1. ordered Cd0.25Zn0.75Se (100) (P-43m), terminated by half a plane of Zn over 2 Se, from the bulk band edges: DFT-r2SCAN ionization potential 5.7 eV
2. TeS0.125O1.875 (P4_12_12), randomly mixed alloy: DFT-HSE06 computed bandgap 3.5 eV
3. Ba4SeS3 (Cmmm), V on Ba's site, site 4j at 0 0.25 0.5, in the growth that favours it most: r²SCAN+rVV10 with HSE06 band edges midgap formation energy 1.90 eV
4. double perovskite TiZnLa2O6 (10-1), terminated by O over O and O: DFT-r2SCAN surface relaxation Δz of the outer O atoms (relative to the slab center, outward positive) -0.28 Å